First-principles data

Calculations on the H interstitial near the SiO2/4H-SiC(1-100) interface (0.1 Å into the 4H-SiC from interface 1, bonded to 1 O at charge +1, bonded to 1 O at charge -1) with TASK (remark: one site in one model; its depth differs with its charge; the same calculation in HSE06 missed its lab check) yield a +1/0 trap level above the valence band edge of 4H-SiC of 1.43 eV.